Computed values

Crystal; Space group; Theory; Mean atomic volume [A^3/atom]
trigonal CuSbSe2; P3m1, #156; LDA; 24.3
orthorhombic TlCsP2S6; Imm2, #44; PBEsol; 26.8